Crystal; Space group; System; Method; Remark; Ionization energy [eV]
In2Sb4Te9; Cm, no. 8; two-dimensional structure, 2-layer; r²SCAN+D4; doubtful; 5.19
Pb5Se2Te3; Immm; (100) surface, 6.7 Å film; r²SCAN+rVV10; doubtful: the cells may differ in a second way, such as a distortion that only some of them made, so their differences needn't come from the stated change; 4.71
zinc-blende BePo; F-43m; (110) surface, 8.2 Å film; HSE; -; 5.21
UO2Br; Cmcm, no. 63; two-dimensional structure, 2-layer; HSE06+D3(BJ); -; 7.76
ordered Mg0.5Hg0.25Zn0.25S; I-42m, no. 121; (1 0 0) face, d_slab = 14.2 Å; GGA-PBEsol; -; 5.87
BaSbSe2F; P21/c, no. 14; two-dimensional structure, 2-layer; PBEsol+D3(BJ); -; 5.57
TiP2O6F2; P-3m1, no. 164; two-dimensional structure, 1-layer slab; r²SCAN; -; 8.18
SrInP; Pnma; (100) surface, 3.7 Å film; HSE; doubtful: this k-mesh is coarse for a metal; 3.79
ordered ZnSe0.6Te0.4; R3m, no. 160; (11-20) face, d_slab = 8.2 Å; GGA-PBEsol; -; 5.43
Cu2SnSSe2; Cmc21, no. 36; (1 1 0) face, d_slab = 11.8 Å; HSE; -; 5.70
SiSe; Cmc21, no. 36; two-dimensional structure, 3-layer; r²SCAN+D4; -; 4.88
NaHF2; Pnnm, no. 58; (0 0 1) face, d_slab = 6.9 Å; SCAN; -; 8.74
GdOCl; P4/nmm; (100) surface, 5.8 Å film; HSE03; -; 6.20
GaAl4P2Sb3; Cm; (010) surface, 6.2 Å film; rev-vdW-DF2; -; 5.29
Ag2HgGeTe4; I-42m, no. 121; (1 0 0) face, d_slab = 15.8 Å; HSE12s; -; 5.90
LuSeO3Cl; Pnma, no. 62; (0 1 0) face, d_slab = 10.2 Å; GGA-PBEsol; -; 7.30
K2SbBr5; C2, no. 5; (1 0 0) face, d_slab = 11.8 Å; rMGGAC; -; 6.34
ordered Mg0.5Cd0.25Zn0.25Se; I-42m, no. 121; (1 0 0) face, d_slab = 11.8 Å; WC; -; 5.97
KHBr2; I4/mcm, no. 140; (1 0 0) face, d_slab = 3.6 Å; HSE; -; 7.57
ordered Cd0.5Zn0.5S; Pna21, no. 33; (0 1 0) face, d_slab = 11.9 Å; HSE; -; 6.75
NaLi2AsO4; Pmn21, no. 31; (1 1 0) face, d_slab = 8.4 Å; r²SCAN; -; 5.72
ZrSnSe4; -; two-dimensional structure; r²SCAN; doubtful; 5.71
ordered In0.25Ga0.75P0.25As0.75; P1, no. 1; (0 1 0) face, d_slab = 8.1 Å; r²SCAN+D3(BJ)-ATM; -; 5.26
CsIBr2; R-3m, no. 166; (11-20) face, d_slab = 6.4 Å; vdW-DF3-opt1; -; 6.22